BH on the (111) surface of platinum / rev-vdW-DF2 (remark: this method missed its lab check) / E_f (vs. BH3(g), H2(g)): -2.34 eV
nickel monoaluminide (No. 221), atomic C_ads on the (110) face, unreconstructed, with the step along [1-11], on the vicinal (5 4 -1) surface with terraces 10.5 Å wide, one C per 9.9 Å of step, with C at the step, bonded to 1 Ni of the step's edge, 1 Ni of the step's foot, 1 Al of the step's edge and 1 Al of the step's foot / DFT-PBEsol / Δz above the unrelaxed step-edge atoms: -0.62 Å / lateral position relative to the bulk-terminated step edge (lower-terrace side positive): 0.92 Å / shortest C-Ni interatomic distance: 1.78 Å
β-Si3N4(0001) surface terminated with 6.0 OH and 6.0 NH per nm², band of the symmetric Hf-Cl stretch of Cl bonded to Hf (one mode per cell) at the reacting site after the step O-H* + HfCl4 → O-HfCl3* + HCl, 1.5 nm² cell / r2SCAN+rVV10 (remark: the product may have lower forms; less sure, as it couples to atoms that were held) / share of the assigned vibration in the band: 76 %
Cl-terminated Si0.5Ge0.5(100)-(2×1) (one Cl per dimer atom), reacted AlMe3 (split into C2H6AlCl (with Cl from the slab, on Cl) and CH3 (on Si)), coverage 0.82 per nm² / r2SCAN on r2SCAN+rVV10 geometries (remark: one random arrangement of the alloy; other products may be lower) / ΔE_vac relative to the adsorbate-free surface: -0.27 eV
a-In–Ga–Zn–O with cation ratio In:Ga:Zn = 3:2:1, Ga atom (bonded to 4 O at 1.81 to 1.86 Å), defect-free, quenched sample 3 / DFT-r2SCAN (remark: such values missed their lab check; a learned potential made the glass) / ⁷¹Ga quadrupolar coupling constant C_Q: -12.3 MHz / η (EFG): 0.51
amorphous In-Ga oxide (In:Ga = 1:5), O atom (bonded to 1 In and 3 Ga at 1.88 to 2.21 Å), defect-free, quenched sample 6 / DFT-r2SCAN (remark: such values missed their lab check; a learned potential made the glass) / ¹⁷O QCC (C_Q): -2.35 MHz / η (EFG): 0.72
monoclinic HfO2 (P21/c), Sn on Hf's site next to interstitial Cu, charge +2, spin 1/2, about C1 symmetry, nucleus: Hf with 7 O at 2.05 to 2.21 Å, 2.96 Å from the atom with the most spin / DFT-HSE06 (remark: hardly checked against measurements for such a metal; the isotropic part lacks core polarization) / Hf-177 isotropic HFCC: -3.68 MHz / ¹⁷⁷Hf dipolar HFC A_dip (A∥ = A_iso + 2A_dip): 0.13 MHz
anatase TiO2 (I41/amd) doped with Hf on 6.25% of the Ti sites (1.8×10²¹ cm⁻³), periodic array of neutral dopants, at the undoped r2SCAN lattice, no spin-orbit coupling / HSE06 on r2SCAN geometries (remark: not checked against measurements) / E_V(doped) − E_V(undoped) with the host cores aligned: -0.026 eV / retained spectral weight at the valence band maximum (VBM): 99 % / hafnium character of the valence band edge: 0.4 % / E_C(doped) − E_C(undoped) with the host cores aligned: 0.034 eV / band-unfolding weight of the CBM state: 93 % / hafnium character of the conduction band edge: 0.7 %
4H-silicon carbide, (Si_C + Si_C) complex, 4H polytype, charge 0, Cs symmetry, local vibrational mode: the 5th highest of 5, in a phonon gap / DFT-r2SCAN (remark: its lab check passed, but had no case like this) / vibrational frequency in the harmonic approximation: 650 cm^-1 / harmonic wavenumber for ²⁸Si → ³⁰Si isotopic substitution at the Si atom of the defect: 645 cm^-1
amorphous Ga-Sn-O (Ga:Sn = 1:1) / DFT-r2SCAN (remark: a learned potential made the glass; not checked against measurements) / mean Ga-O bond distance: 1.919 Å / average coordination number of Ga: 4.67 / average coordination number of Sn: 5.81 / average coordination number of O: 2.99
TS3 (aq.) of F⁻ etching of the Si-N bond in cluster Si(NH2)2(OH)-NHSiH3 modelling Si3N4, 1 further explicit water, etchant at 1 mol/L, associative path; at this point: Si-N breaks and H transfer / ωB97M-V/SMD//B3LYP-D4 / Wiberg bond order between the central Si and the leaving N: 0.21 / partial charge on the central Si from IAO population analysis: 1.82 e / intrinsic atomic orbital (IAO) charge of the departing nitrogen: -0.99 e
antiferrodistortive STO, point defect Os_Ti, charge +3, spin 1/2, about C1 symmetry, nucleus: Os with 6 O at 1.82 to 1.89 Å, part of the defect and with the most spin / DD-PBE0 on HSE06 geometries (remark: transition-metal guests' couplings missed their lab check; much of the isotropic part may be the PAW potential's error; the PAW potential made test molecules' isotropic parts too large; some of the distortion may be the host's own; the orbital term is left out, and may be large; the isotropic part lacks core polarization) / A_iso(¹⁸⁹Os): -308 MHz